DFT results

PbHg₃SeTe₃ (P4/mmm) | MACE-MPA-0 (machine-learned potential) | ΔH_f -0.13 eV per atom
Lu₃Pt₂NiBi₃ (Imm2) | DFT-PBE | ΔH_f -0.82 eV per atom
ScGe₂SbTe₅ (P3m1) | rVV10 | ΔH_f -0.40 eV per atom
HfZr₃N₄ (Pm-3m) | WC | ΔH_f -2.19 eV per atom
Co₂NiAg₂CuAl₆ (Pmm2) | DFT (r2SCAN) (remark: doubtful: it includes the strain energy of another functional's geometry) | ΔH_f -0.29 eV per atom
MgSiO3 (Imm2), started as Cm | SevenNet-0 (machine-learned potential) | ΔH_f -2.60 eV per atom; vs measured: MgSiO3 (enstatite, Pbca): formation enthalpy = -3.2038 eV/atom (298.15 K)
Ti₄FeIr₂Cu (R-3m) | DFT-PBE (remark: doubtful: it includes the strain energy of another functional's geometry) | ΔH_f -0.58 eV per atom
Mo2S3Te (P-3m1), P3m1 order with 5% unlike pairs | PET-OMAD-S (machine-learned potential) (remark: doubtful: it includes the strain energy of another functional's geometry) | ΔH_f -0.74 eV per atom
LaSc₂S₄Br (P4/mmm) | DFT (r2SCAN) | ΔH_f -2.16 eV per atom
CrFePtNi (P4mm) | DFT-PBEsol (remark: doubtful: it includes the strain energy of another functional's geometry) | ΔH_f -0.03 eV per atom
CuGaO2 (P3m1) | PW91 (remark: doubtful: it includes the strain energy of another functional's geometry) | ΔH_f -1.15 eV per atom
SrHg2PAs (P4mm) | DFT (r2SCAN) | ΔH_f -0.33 eV per atom
Ba2SnTiO6 (P4/mmm) | SevenNet-l3i5 (machine-learned potential) | ΔH_f -2.63 eV per atom
Ag3Cu3Sn2 (Pmm2) | PW91 (remark: doubtful: it includes the strain energy of another functional's geometry) | ΔH_f 0.08 eV per atom
YInGa₄N₆ (Cm) | SevenNet-l3i5 (machine-learned potential) | ΔH_f -0.56 eV per atom
MoPb2 (P6222) | DFT-PBE | ΔH_f 0.72 eV per atom
In4AlPAs4 (Cm) | SevenNet-l3i5 (machine-learned potential) | ΔH_f -0.29 eV per atom
AlBNP (Pmm2) | PBE+D3(BJ) | ΔH_f -0.41 eV per atom
Ga3AlPSb3 (P3m1) | SevenNet-l3i5 (machine-learned potential) | ΔH_f -0.16 eV per atom
AgGaSTe (R3m) | SevenNet-l3i5 (machine-learned potential) | ΔH_f -0.18 eV per atom
FeCo₇ (Pmm2) | MACE-MPA-0 (machine-learned potential) | ΔH_f 0.01 eV per atom
Au₃Sb₂Sn (Cmmm) | AM05 | ΔH_f 0.10 eV per atom
ScGaN2 (P-3m1) | DFT-PBEsol | ΔH_f -1.11 eV per atom
Pb₂ZnF₆ (Immm) | DFT (LDA) (remark: doubtful: it includes the strain energy of another functional's geometry) | ΔH_f -2.40 eV per atom